1. Lu₂Si₂O₇ (lutetium disilicate) (C2/m), lutetium-site hafnium, 1 out of 6: r2SCAN+D3(BJ) ΔE_sub 2.81 eV
2. (010) Sc₂InN₃ surface (Pmmn), film thickness 9.1 Å: HSE06 ionization energy 4.36 eV
3. GaAl4N5 (I-4): PBEsol volume per atom 10.7 Å³ per atom
4. MnGaSn (I4/mmm), (001) surface, 12.2 Å film: PBEsol calculated E_g 0.00 eV
5. Ca₃Au₈Si₃ (P1̄): PBEsol density of states within about 0.4 eV of the Fermi energy 0.363 states/eV per atom
6. Sc₁₅BiTe₄Se₄ (P1): HISS density of states within about 0.4 eV of the Fermi energy 0.613 states/eV per atom
7. Sr₂InSbO₆ (P2₁/c), oxygen-site sulfur (site 3 of 3), 1 out of 24: HSE06 (remark: doubtful: it includes the strain energy of another functional's geometry) ΔE_sub 3.56 eV
8. Hg3Zn3S4Se2 (Pmm2), neutral H interstitial, 24-atom cell, from the pure elements: r2SCAN+D3(BJ)-ATM+SOC (remark: doubtful: it includes the strain energy of another functional's geometry) E_form 1.46 eV